Calculations on the aluminum-yttrium pair (Al$_\text{Zr}$–Y$_\text{Hf}$) in HfZrO$_{4}$ (Pc, no. 7) (polar orthorhombic phase, Hf and Zr in alternate (001) planes, charge 0, atom: O with 1 O at 1.51 Å, 1 Al at 2.08 Å, 1 Zr at 2.18 Å and 1 Y at 2.39 Å, 2.1 Å from the defect) with PBEsol ΔSCF on r²SCAN geometries (remark: such values missed their lab check; less sure, as charge may have moved towards the hole) yield a core-level O 1s binding-energy shift (relative to the same site in the perfect crystal) of 2.52 eV and a core-level O 1s binding-energy shift (relative to the mean over O's sites in the perfect crystal) of 2.30 eV.

With r²SCAN ΔSCF, we obtain for an O atom (neighbours Ga at 1.88 Å (which has 3 O), Zn at 1.89 Å (4 O), In at 2.12 Å (5 O); 3.48 Å from the defect) at an O vacancy holding one H (charge -1; as H on metal; the missing O was bonded to 1 In and 2 Ga; nearest metals Ga at 1.7 Å, Ga at 2.1 Å, Ga at 2.5 Å, In at 3.2 Å and In at 3.4 Å) in amorphous In-Ga-Zn oxide (In:Ga:Zn = 1:2:1) (remark: not checked against measurements; a learned potential made the glass; metals trap two of the electrons, and in HSE06 such forms are almost never as stable as charge +1; includes a lasting rearrangement of the glass; without the cell's charged background, about 0.2 eV higher per unit of positive charge) a core-level O 1s binding-energy shift (relative to its element's mean in the defect-free film) of -0.94 eV.